{"compound": "SrCa2Pt2", "space_group": "P4/mbm", "method": "DFT-r2SCAN", "imaginary part of the interband dielectric function at 3 eV": 8.0, "imaginary part of the interband dielectric function at 5 eV": 5.3}
{"compound": "intermetallic YMgCuGa", "space_group": "No. 216", "method": "DFT-r2SCAN", "imaginary part of the interband dielectric function at 3 eV": 17, "imaginary part of the interband dielectric function at 5 eV": 6.9}